With r2SCAN+SOC, we obtain for the (11-20) facet of Cu1 P1 Y1 (No. 187) (9.7 Å thick) a surface energy σ of 1.6 J m⁻².
Calculations on the (100) facet of Al2 Au7 Cu1 (No. 139) (6.2 Å thick) with SG4 yield an electron work function of 4.6 eV.
With r²SCAN, we obtain for the (001) facet of C2 Mo1 U1 (No. 62) (5.5 Å thick) an average nearest-neighbor distance of 2.059 Å, a slab thickness between the outermost nuclei of 4.777 Å and a shortest nearest-neighbor distance of 1.976 Å.
Calculations on Li2Sb (P31c) with r2SCAN+D3(BJ) yield a calculated occupied-unoccupied gap of 0.000 eV.
Calculations on La1 O4 Y1 (No. 8) with MACE-MPA-0 (machine-learned potential) (remark: without LO-TO splitting) yield an ω_max(Γ) of 859 1/cm.
With r²SCAN, we obtain for Ba1 O4 Pb1 V1 (No. 63) a volume per atom of 14 Å³ per atom.
With PET-OMat-S (machine-learned potential), we obtain for the (100) facet of Mo1 Sn5 (No. 140) (10.7 Å thick) a surface energy σ of 0.6 J m⁻².
With HSE06+D3(BJ), we obtain for a free-standing 2D crystal of Hf1 Te1 (No. 129) (1-layer) an electron work function of 3.3 eV.
Calculations on Sc3 Se2 Si1 (No. 15) with PET-OMat-S (machine-learned potential) (remark: without LO-TO splitting) yield an ω_max(Γ) of 339 1/cm.
With r²SCAN, we obtain for neutral antisite Sb on the In sublattice (Sb_In) in a sheet of In1 Sb1 Se3 (vs. pure elements, 35 atoms/cell) a formation enthalpy of 0.9 eV.
Calculations on the (001) facet of Al5 Pd6 (No. 71) (19.3 Å thick) with r²SCAN yield an electronic DOS in a window of about ±0.2 eV centered on the Fermi energy of 0.370 states/eV per atom.
With r²SCAN, we obtain for a neutral Ru vacancy (next to 6 La and 3 Mg) in MgLaRu (P31m) (27-atom cell) an electronic DOS in a window of about ±0.4 eV centered on the Fermi energy of 0.543 states/eV per atom.
With r²SCAN, we obtain for the (110) surface of SrHfPd2 (P4/mmm) (7.2 Å film) a surface energy σ of 0.9 J m⁻².
With r2SCAN+D3(BJ), we obtain for a Mo-for-W substitution (Mo_W) (site 1 of 3) in Se7 Ta1 Te1 W3 (No. 156) (x_Mo = 16.7%) an a-axis lattice constant of 3.356 Å, a c-axis length of 26.38 Å, a mean dopant-site bond length (CN = 6) of 2.536 Å and a relative variation of the volume per atom of -0.067 %.
With vdW-DF-C09, we obtain for cobalt distannide (CoSn2) (No. 140) an electronic DOS in a window of about ±0.2 eV centered on the Fermi energy of 0.500 states/eV per atom.
Calculations on the (100) facet of Co1 Hf1 Si2 Zr1 (No. 119) (7.6 Å thick) with MS0 (remark: doubtful) yield an electron work function of 4.1 eV.
Calculations on Br substituting for Se (site 2 of 6) in Bi3InSe6 (P21/m) (1 in 24) with LDA (remark: doubtful: it includes the strain energy of another functional's geometry) yield a ΔE_sub of -0.9 eV.
With r2SCAN+D3(BJ), we obtain for the (001) facet of Ir6 Mg5 Ti1 (No. 71) (19.5 Å thick) (remark: doubtful: it includes the strain energy of another functional's geometry) a surface energy σ of 2.3 J m⁻².
Calculations on Mg1 Sn1 Zr2 (No. 139) with r²SCAN yield an electronic DOS in a window of about ±0.4 eV centered on the Fermi energy of 0.616 states/eV per atom.
Calculations on Al4 Ir2 La1 Pd1 (No. 166) with HSE06 yield an electronic DOS in a window of about ±0.4 eV centered on the Fermi energy of 0.304 states/eV per atom.
Calculations on the (101) facet of Br4 Cl2 Cs2 Po1 (No. 139) (6.3 Å thick) with r2SCAN+SOC yield an E_vac − E_VBM of 6.6 eV.
Calculations on the (11-20) surface of Sr3Ni3Ga4 (R3m) (15.4 Å film) with PBEsol yield a surface energy σ of 1.1 J m⁻².
With r²SCAN, we obtain for the (100) facet of Fe1 Ni2 Pt1 (No. 139) (5.5 Å thick) a magnetic moment per atom of 1.3 μ_B/atom.
Calculations on a (0001) surface slab of calcium metal (Ca) (around 13 angstroms thick, outermost calcium swapped out for cadmium) with HSE06 yield a calculated bandgap energy of 0.0 eV.
Calculations on neutral antisite Co on the Cr sublattice (Co_Cr) in Co1 Cr1 V2 (No. 123) (supercell size: 32 atoms) with BEEF-vdW yield an electronic DOS in a window of about ±0.4 eV centered on the Fermi energy of 0.988 states/eV per atom, a spin polarization P close to the Fermi level of 31.08 %, a net spin magnetic moment per cell of 10.45 μB and a largest atomic spin magnetic moment of 1.100 μB.
Calculations on the (110) surface of IrRhZnAl (F-43m) (4.2 Å film) with PBEsol yield an electronic DOS in a window of about ±0.2 eV centered on the Fermi energy of 0.937 states/eV per atom.
Calculations on Co5 Ni1 Pt2 (No. 38) with N12 yield an electronic DOS in a window of about ±0.4 eV centered on the Fermi energy of 1.194 states/eV per atom, a spin polarization P close to the Fermi level of -63.06 % and a largest atomic spin magnetic moment of 1.685 μB.
Calculations on Al2 In3 P5 (No. 12) with PBEsol (remark: without LO-TO splitting) yield an ω_max(Γ) of 283 1/cm.
With HISS, we obtain for the (010) surface of La2AgF8 (C2/m) (5.6 Å film) a calculated bandgap energy of 0.0 eV.
With PBEsol, we obtain for Ag6 As1 Bi1 O8 (No. 146) (remark: doubtful: it relaxed to a cell whose proportions differ from the given one's by over 8%) an electronic DOS in a window of about ±0.4 eV centered on the Fermi energy of 0.509 states/eV per atom, a Γ-point frequency of the computational cell's topmost phonon branch of 679.4 1/cm and an alloy formation enthalpy from the R3c parent compounds Ag3AsO4 and Ag3BiO4 of 45.87 meV/atom.
With r²SCAN, we obtain for the (001) surface of ZrTiSi (I4/mmm) (22.0 Å film) a surface energy σ of 1.8 J m⁻².
Calculations on the (100) facet of Ga2 Mg1 N4 Si1 (No. 121) (4.5 Å thick) with HSE06 yield an EA of 5.9 eV.